DFT results

Y$_3$Ca (space group P-6m2)
functional: r2SCAN meta-GGA
resistivity times mean free path along worst axis: 133 ×10⁻¹⁶ Ω m²
spin polarisation of current: 13 %

GaCoAsO (space group P4/nmm)
functional: r2SCAN meta-GGA
field gradient Vzz (O): 2.23 ×10²¹ V/m²
field gradient's asymmetry (O): 0.00
quadrupole coupling size (O): 1.38 MHz
highest NQR line (O): 0.413 MHz

Sn$_2$Pd$_{13}$ (space group P-1)
functional: r2SCAN meta-GGA
mean Bader charge (Pd): -0.14 e
mean Bader charge (Sn): 0.92 e

Mg3In4Sn2 (space group C2/c)
functional: r2SCAN meta-GGA
mean Bader basin volume (Mg): 8.3 Å³
mean Bader basin volume (In): 31.3 Å³
mean Bader basin volume (Sn): 34.8 Å³

Y$_6$Sr$_2$BaO$_{12}$ (space group P-6)
functional: r2SCAN meta-GGA
nearest neighbours (Y–O): 2.22 Å
nearest neighbours (Sr–O): 2.54 Å
nearest neighbours (Ba–O): 2.79 Å

Rh$_4$SrGe$_6$ (space group I-42m)
functional: r2SCAN meta-GGA
states at the Fermi level per eV per atom of its element (Sr 4d): 0.13
states at the Fermi level per eV per atom of its element (Rh 4d): 0.22
states at the Fermi level per eV per atom of its element (Ge 4s): 0.017
states at the Fermi level per eV per atom of its element (Ge 4p): 0.17

In3Bi (space group P4/mmm)
functional: r2SCAN+rVV10
electrons per atom (filled shells, In 5s): 1.4
band centre from the Fermi level (filled shells, In 5s): -4.30 eV
electrons per atom (filled shells, In 5p): 1.6
electrons per atom (filled shells, Bi 6s): 1.8
band centre from the Fermi level (filled shells, Bi 6s): -10.52 eV
electrons per atom (filled shells, Bi 6p): 3.0

SnRh$_3$CaSi (space group P-6m2)
functional: r2SCAN meta-GGA
electrons per atom (filled shells, Si 3p): 2.7
band centre from the Fermi level (filled shells, Si 3p): -3.96 eV

Tl$_2$SiSe$_3$ (space group P-1)
functional: r2SCAN+rVV10
electron density of states mass: 0.81 m_e
effective density of conduction states at 300 K: 1.8e+19 per cm³
distance to the next conduction band: 0.66 eV
hole mass: 0.83 m_e
hole density of states mass: 1.6 m_e
effective density of valence states at 300 K: 4.9e+19 per cm³

C12H19CuN5O2S (space group P-1)
functional: r2SCAN+rVV10
mean Bader charge (Cu): 1.03 e
mean Bader charge (C): 0.31 e
mean Bader charge (O): -0.69 e
mean Bader charge (N): -1.02 e
mean Bader charge (H): 0.09 e
mean Bader charge (S): 0.12 e

ordered SrMg$_{0.5}$Zn$_{1.5}$Au$_2$ (space group P-4m2)
functional: r2SCAN meta-GGA
states at the Fermi level: 0.40 per eV per atom

YDy$_3$Tl$_4$S$_8$ (space group R-3m)
functional: r2SCAN+rVV10
distance to the next valence band: 0.82 eV